{"formula": "YRu₂Hg₃", "sg": "P6/mmm", "case": "on the lattice of YRu2Zn3", "xc": "DFT (PBEsol)", "density of states within about 0.2 eV of the Fermi level [states/eV per atom]": 1.139, "shear modulus (Hill average) [GPa]": 91.67, "Young's modulus (Hill average) [GPa]": 252.8, "elastic constant C11 [GPa]": 426.5, "elastic constant C12 [GPa]": 300.3, "elastic constant C13 [GPa]": 282.9}
{"formula": "Hf₃Fe", "sg": "Cmcm", "xc": "r2SCAN meta-GGA", "density of states within about 0.2 eV of the Fermi level [states/eV per atom]": 1.067}
{"formula": "ordered AlP₀.₂As₀.₈", "sg": "R-3m", "case": "+2.4% uniaxial strain along [0001]", "xc": "HSE06 hybrid DFT", "density of states within about 0.2 eV of the Fermi level [states/eV per atom]": 0.265}
{"formula": "Ti₂Fe₂Ir₂SnAl", "sg": "P-4m2", "case": "-3% uniaxial strain along [110], other dimensions held", "xc": "SCAN+rVV10", "density of states within about 0.2 eV of the Fermi level [states/eV per atom]": 0.258, "spin polarisation near the Fermi level [%]": 95.50, "largest spin moment on one atom [μB]": 0.884}